Computed values

Crystal	Symmetry	Case	Theory	Calculated largest E_g near the Fermi energy [eV]	Calculated HOMO-LUMO energy gap ΔE_HL [eV]
YLu2TaO7	#63	neutral antisite Lu on the Y sublattice (Lu_Y), supercell size: 44 atoms	HSE06 hybrid DFT	4.988	4.988